First-principles data

When an O atom (bonded to 2 Ga and 1 Zn; 3.93 Å from the defect) at interstitial H (charge +1; as a hydroxyl; nearest metals Zn at 2.4 Å, Zn at 2.5 Å, Zn at 2.5 Å, Ga at 3.0 Å and Zn at 3.0 Å) in a-Ga-Zn-O (cation ratio Ga:Zn = 1:1) is calculated with DFT (r2SCAN) (remark: not checked against measurements; a learned potential made the glass; without the cell's charged background, about 0.2 eV higher per unit of positive charge; with the core hole its sign may differ), the initial-state O 1s binding-energy shift (relative to its element's mean in the defect-free film) is 0.01 eV and the initial-state O 1s binding-energy shift (relative to the same atom without the defect) is 0.15 eV.
We ran RPBE at r2SCAN's lattice on Ge on the Ga site complexed with the N self-interstitial in wurtzite gallium mononitride (charge +1, C1 but nearly Cs symmetry, local vibrational mode: the 2nd highest of 4, an asymmetric Ge-N-Ga stretch) and found that its harmonic wavenumber is 797 cm-1.
When Ir(CH3COCHCOCH3)2 adsorbed on the (100) face of iridium (acac: acetylacetonate) is calculated with rev-vdW-DF2 (remark: this method missed its lab check), the formation energy (against Ir(s), CH4(g), H2O(g) and H2(g)) is 8.27 eV.
We ran TASK on zinc substituting for silicon near the interface of amorphous SiO2 on amorphous InGaZnO4, model 2 (distance to interface 2 = 1.9 Å, in a-SiO2, O coordination number 4) (remark: one site in one model; shallow levels aren't counted; includes a wider rearrangement of the stack) and found that its stable charge with the Fermi level at the VBM of amorphous InGaZnO4 is 0.00 e and its stable charge with the Fermi level at the CBM of amorphous InGaZnO4 is -2 e.
We ran DFT (r2SCAN) on a Zn atom (bonded to 4 O at 1.98 to 2.03 Å) in a-In-Zn-O (cation ratio In:Zn = 1:5) (sample 5, generated by quenching, no defect introduced) (remark: such values missed their lab check; a learned potential made the glass) and found that its quadrupole coupling C_Q of ⁶⁷Zn is 21.4 MHz and its field-gradient asymmetry η is 0.57.
When N on O's site near the interface of Al2O3 on GaN(0001) (1.8 Å into the amorphous Al2O3 from interface 2, the N face, (000-1), of GaN against Al2O3, at a site bonded to 3 Al, Fermi level at the VBM of GaN, against N2 molecules and O2 molecules) is calculated with DFT (r2SCAN) (remark: one site in one model; includes a wider rearrangement of the stack; not checked against measurements), the formation energy (charge +2) is 5.40 eV.
When a bilayer of GaSe-type Ga2SeTe (Se-Ga-Ga-Te from the bottom) on SnSe2 in AbC AbbA stacking (stacking written from the bottom layer up, anion sites capitalized, lattice mismatch fully accommodated by strain) is calculated with optB86b-vdW (remark: not checked against measurements; rough, as the gap is nearly or fully closed), the valence band maximum relative to the vacuum above is -5.035 eV and the conduction band minimum relative to the vacuum above is -4.984 eV.
We ran r2SCAN+rVV10//rev-vdW-DF2 on the reaction Ti(CH3CH(CH3)O)4(g) + 9/2 [AlH(CH3)2]2(g) → Al3Ti(s) + 6 AlH2(CH3)(g) + 4 CH3C(CH3)O(g) + 4 CH3CHCH2(g) + 13/2 H2(g) (remark: this method missed its lab check, putting depositions too far uphill) and found that its electronic reaction energy is 19.48 eV, its reaction free energy with each gas at 1 bar (200 °C) is 7.45 eV, its reaction free energy with each gas at 1 bar (300 °C) is 5.37 eV and its reaction free energy with each gas at 1 bar (400 °C) is 3.30 eV.
We ran ωB97M-V/SMD//B3LYP-D4 with 12 explicit outer waters on aqueous [Sc(C4H5O6)(H2O)6]²⁺ (dodecahedral, singlet, ligand bound by 1 alcohol OH and 1 carboxyl O, protonated at alcohol O, carboxyl O and coordinated alcohol O; ligand, in any protonation state: L-tartrate) and found that its total intrinsic atomic orbital charge on the outer waters is 0.65 e.
When an O vacancy close to the o-HfO2(100)/a-Al2O3 heterointerface (distance to interface 2 = 1.9 Å, in a-Al2O3, Al coordination number 3) is calculated with hybrid DFT (HSE06) (remark: one site in one model; shallow levels aren't counted; a lower structure may be missing), the stable charge with the Fermi level at the VBM of orthorhombic HfO2 is 2 e and the stable charge with the Fermi level at the CBM of orthorhombic HfO2 is 0.00 e.
We ran r2SCAN+rVV10 on the etch step Cl2(g) → Cl (on a further Ge) + Cl (on the site's own Ge), with the surface's Ge-Ge and Ge-Ge parted, and Ge-H formed (the first reaction of Cl2 near the Ge-Ge chain bond of (*Ge)(*GeH)2GeH) on (110) surface of germanium with every outermost atom terminated by a single hydrogen atom (lateral cell size: 1.36 nm²) (remark: its k-points omit Γ, so the gap may be too wide) and found that its highest occupied level of the slab (before the step, relative to vacuum) is -4.97 eV and its lowest unoccupied level of the slab (before the step, relative to vacuum) is -2.84 eV.
We ran r2SCAN-D4//ωB97X-D3(BJ) on the initial complex of WH2Cl3 with SiH4 on the gas-phase ligand-exchange pathway to WH3Cl2 + SiH3Cl (spin doublet) (remark: not checked against measurements; a structure keeps a stray imaginary mode; strong spin-orbit coupling is left out) and found that its enthalpy at 298 K relative to the separated reactants is -14.9 kJ/mol.
When P overlayer of adatoms on Al-terminated NiAl(100) (periodic surface cell of 1.0 square nanometres) is calculated with optB88-vdW//rev-vdW-DF2 (remark: not checked against measurements), the mean formation energy per adsorbate (14.1 per nm², against PH3(g) and H2(g)) is -0.61 eV.
We ran r2SCAN on HSE06 geometries on Ga on the Si site complexed with a Li interstitial in α-quartz silicon(IV) oxide (#154) (charge -1, spin 1/2, about C1 symmetry, nucleus: O with 1 Si at 1.57 Å and 1 Ga at 1.88 Å, 1.88 Å from the atom with the most spin) (remark: this charge is never the stable one; the sign means little, as η is near 1) and found that its quadrupole coupling eQVzz/h of ¹⁷O is -2.88 MHz.
When an O atom (neighbours In at 2.16 Å (which has 5 O), In at 2.30 Å (6 O), In at 2.30 Å (4 O), In at 2.40 Å (5 O), In at 2.48 Å (5 O); 2.68 Å from the defect) at an O vacancy holding one H (charge 0; as H on metal; the missing O was bonded to 2 In and 1 Ga; nearest metals Ga at 2.1 Å, In at 2.4 Å, In at 2.8 Å, In at 3.2 Å and In at 3.5 Å) in a-InGaZnO (In:Ga:Zn = 10:1:1) is calculated with HSE06 on r2SCAN geometries (remark: a learned potential made the glass; it may ionize in a larger cell; this form is never the stable one in HSE06), the net s spin on the atom (in its PAW sphere) is 0.006 electrons and the net p spin on the atom (in its PAW sphere) is 0.042 electrons.
When the solution-phase reaction H2O2 + Ti(OH)3(NHTiF3) → TiF3(OOH) + Ti(OH)3(NH2) (solvent: water) (solutes in molecular (undissociated) form, 1 M in pure water, implicit solvation only) is calculated with LC-ωPBE-D3(BJ)/SMD//B3LYP-D4 (remark: checked against only a few measurements), the Gibbs energy of reaction at 25 °C is -88.1 kJ/mol.
When the reaction Al(dmap)I2* → AlI2* + dmap* on Al/Cu-terminated η2-CuAl(001) (axes b < c < a) (dmap: 1-dimethylamino-2-propoxide) is calculated with RPBE//rev-vdW-DF2, the activation barrier from the adsorbed reactant is 0.71 eV and the energy of the transition state relative to the gas-phase reactant is -0.01 eV.
We ran ωB97M-V//ωB97X-D3(BJ) on the gas-phase abstraction Ir(cod)Cp + H → Ir(cyclo[CH2CH2CHCHCH2CHCHCH])Cp + H2 (cod: 1,5-cyclooctadiene) (remark: this method missed its lab check on transition metals' reaction enthalpies) and found that its reaction enthalpy at 298 K is -46.7 kJ/mol, its Gibbs energy of reaction at 100 °C and 1 bar is -57.3 kJ/mol, its Gibbs energy of reaction at 200 °C and 1 bar is -60.5 kJ/mol, its Gibbs energy of reaction at 300 °C and 1 bar is -63.8 kJ/mol and its Gibbs energy of reaction at 400 °C and 1 bar is -67.1 kJ/mol.
We ran DFT (r2SCAN) on a Zn atom (bonded to 3 O; to 4 O without the defect; 1.68 Å from the defect) at an O vacancy (charge 0; the missing O was bonded to 2 Ga and 1 Zn; nearest metals Ga at 1.6 Å, Zn at 1.7 Å, Ga at 2.2 Å, Ga at 2.6 Å and In at 3.3 Å) in a-InGaZnO (In:Ga:Zn = 1:4:1) (remark: not checked against measurements; a learned potential made the glass; with the core hole its sign may differ) and found that its initial-state Zn 1s binding-energy shift (relative to its element's mean in the defect-free film) is 0.31 eV and its initial-state Zn 1s binding-energy shift (relative to the same atom without the defect) is 0.63 eV.
We ran HSE06-D3(BJ)//r2SCAN+rVV10 with a ωB97M-V cluster correction on the reaction Si-H* + AlH3(NMe3) → Si-AlH2(NMe3)* + H2 (ligand exchange on a hydrogen-ended surface) on H-terminated Si(100)-(2×1) with one H per dimer atom (computational cell spanning 1.18 nm^2) (remark: not checked against measurements) and found that its activation barrier (from the adsorbed state) is 1.50 eV, its transition-state energy (relative to the separated reactants) is 0.98 eV and its reverse barrier (from the adsorbed products) is 1.44 eV.
When the gas-phase dissociative electron attachment e⁻ + Zr(NCO)(NMe2)3 → Zr(NCO)(NMe2)2⁻ + NMe2 is calculated with ωB97M-V//ωB97X-D3(BJ) (remark: not checked against measurements), the thermochemical threshold energy at 0 K is 3.38 eV.
We ran DD-r2SCAN on Be on Si's site next to Ti on Si's site in 4H-SiC (P63mc) (in its lowest form at each charge) (remark: not checked against measurements) and found that its lowest principal value of the elastic dipole (positive if it expands the crystal) (charge -2, Fermi level at the valence band top) is 4.8 eV, its middle principal value of the elastic dipole (positive if it expands the crystal) (charge -2, Fermi level at the valence band top) is 7.6 eV and its highest principal value of the elastic dipole (positive if it expands the crystal) (charge -2, Fermi level at the valence band top) is 7.7 eV.
When the etch step (*N)2(*NH)Si(SH) + HF(g) + H2O(g) → (*N)2SiF(SH) + *NH2 + H2O(g) (HF breaking the Si-N back bond (to *NH), with H2O as the proton's relay) on (0001) face of beta-Si3N4 carrying 6.0 NH2 and 6.0 NH groups per square nanometer (lateral cell size: 1.50 nm²) is calculated with r2SCAN+rVV10, the highest occupied level of the slab (before the step, relative to vacuum) is -4.55 eV and the lowest unoccupied level of the slab (before the step, relative to vacuum) is -0.64 eV.
We ran DFT (r2SCAN) on Cu3Sn (Pmmn) (D0a structure, axes b < c < a, in tension along [001], other stresses relaxed) and found that its distance between the Cu-Cu neighbours that the load stretches most (at 12.5% tensile strain) is 3.446 Å, its distance between the Cu-Cu neighbours that the load stretches most (at 15% tensile strain) is 3.540 Å, its distance between the Cu-Cu neighbours that the load stretches most (at 16.2% tensile strain) is 3.589 Å and its distance between the Cu-Cu neighbours that the load stretches most (at 17.5% tensile strain) is 3.638 Å.